Computed values

| Compound | Symmetry | Case | Method | ρ0λ along c [10⁻¹⁶ Ω m²] |
|---|---|---|---|---|
| hcp Re | P6_3/mmc, #194 | - | PBEsol | 4.489 |
| AlLaSi | P-6m2, #187 | lattice fixed to that of SrAlSi | r2SCAN | 40.18 |